Computed values

AgLiNaF6 (P-31c) | SCAN (remark: doubtful: the average over energy may be far from the value at the Fermi level itself, and can even change the other way) | density of states within about 0.4 eV of the Fermi level: 0.612 states/eV per atom
Mo3TaSe7Te (P3m1) | rev-vdW-DF2 | density of states within about 0.4 eV of the Fermi level: 0.259 states/eV per atom
Ni8Bi2P (Immm) | AM05 | density of states within about 0.4 eV of the Fermi level: 0.872 states/eV per atom
Cr6Ti2C4AsP3 (Cm) | r²SCAN (remark: doubtful) | density of states within about 0.4 eV of the Fermi level: 0.460 states/eV per atom | spin polarisation near the Fermi level: 27.29 % | largest spin moment on one atom: 2.118 μB
Ag3Pd3CaSr2Ba3 (C2), (100) in-plane biaxial strain of +2%, no out-of-plane cell relaxation | r2SCAN+rVV10 | density of states within about 0.4 eV of the Fermi level: 0.485 states/eV per atom | energy relative to the unstrained cell: 5.794 meV/atom | mean in-plane stress, positive in tension: 1.464 GPa
AlNiCoSi2 (P21/m) | GGA-PBEsol | density of states within about 0.4 eV of the Fermi level: 0.239 states/eV per atom | energy relative to the P2/c order: 2.527 meV/atom
Ag2CuSn3 (R-3c) | GGA-PBEsol | density of states within about 0.4 eV of the Fermi level: 0.366 states/eV per atom
Zn3Cu3S5Se (P1) | GGA-PBEsol | density of states within about 0.4 eV of the Fermi level: 0.553 states/eV per atom
AlNi2 (Pnma), with the lattice vectors of Pd2Al | GGA-PBEsol | density of states within about 0.4 eV of the Fermi level: 0.864 states/eV per atom
ZrFe2Pd9 (P4/mmm) | r²SCAN | density of states within about 0.4 eV of the Fermi level: 0.513 states/eV per atom | spin polarisation near the Fermi level: -22.59 % | largest spin moment on one atom: 3.713 μB
Cr3Rh13 (Amm2) | r²SCAN (remark: doubtful) | density of states within about 0.4 eV of the Fermi level: 1.098 states/eV per atom | spin polarisation near the Fermi level: 14.70 % | largest spin moment on one atom: 2.808 μB
Al8Ru2Ni3Rh3 (P4/mmm), P4/mmm-ordered, unlike-pair fraction 67% | GGA-PBEsol | density of states within about 0.4 eV of the Fermi level: 0.379 states/eV per atom | energy relative to the P4/mmm order with 50% unlike pairs: 12.16 meV/atom
TiNb4C3 (P63/mmc) | vdW-DF2 | density of states within about 0.4 eV of the Fermi level: 0.675 states/eV per atom
Ag2Pd9Cr (P4/mmm), treated as non-magnetic | MVS | density of states within about 0.4 eV of the Fermi level: 1.273 states/eV per atom
Cu8CoTi7 (Pmm2), uniaxial strain ε = +3% along [001] | r²SCAN | density of states within about 0.4 eV of the Fermi level: 0.612 states/eV per atom | energy relative to the unstrained cell: 3.230 meV/atom | uniaxial stress, positive in tension: 2.605 GPa
Zn4In6Sr (P-6m2) | r2SCAN+rVV10+SOC (remark: doubtful) | density of states within about 0.4 eV of the Fermi level: 0.364 states/eV per atom
GaCd3In4Zr8 (I4/mmm), -1.5% axial strain along [001] at fixed cross-section | rMS-RPBEl | density of states within about 0.4 eV of the Fermi level: 0.705 states/eV per atom
Ru6TaTi5 (Cmmm), (100) plane strained biaxially by -2% | r²SCAN | density of states within about 0.4 eV of the Fermi level: 0.406 states/eV per atom | energy relative to the unstrained cell: 16.95 meV/atom | mean in-plane stress, positive in tension: -9.201 GPa
VWO4 (I41md), uniaxial strain ε = +3% along [100] | r²SCAN | density of states within about 0.4 eV of the Fermi level: 0.364 states/eV per atom | energy relative to the unstrained cell: 13.21 meV/atom | uniaxial stress, positive in tension: 13.75 GPa
TaNb2Mo2W6 (Cm), -1% biaxial strain in the (100) plane | r2SCAN+SOC | density of states within about 0.4 eV of the Fermi level: 0.417 states/eV per atom
VSnF5 (Immm), spin-polarized, FM | r²SCAN | density of states within about 0.4 eV of the Fermi level: 0.396 states/eV per atom | spin polarisation near the Fermi level: 100 %
C12H8Br2AuN4 (P-1), at 5 GPa | r2SCAN+D4 (remark: doubtful: the average over energy may be far from the value at the Fermi level itself, and can even change the other way) | density of states within about 0.4 eV of the Fermi level: 0.104 states/eV per atom
CdCu2GeS4 (Ama2) | MGGAC | density of states within about 0.4 eV of the Fermi level: 0.376 states/eV per atom
Co4FeCr3 (I4/mmm), (001) plane strained biaxially by -1.5% | r²SCAN (remark: doubtful) | density of states within about 0.4 eV of the Fermi level: 0.898 states/eV per atom | largest spin moment on one atom: 2.567 μB